{"formula": "RuTi", "sg": "Pm-3m", "case": "on the lattice of RuAl", "xc": "PET-OMat-S (machine-learned potential)", "longitudinal speed of sound in a polycrystal [km/s]": 7.130, "transverse speed of sound in a polycrystal [km/s]": 3.844, "elastic Debye temperature [K]": 535.6}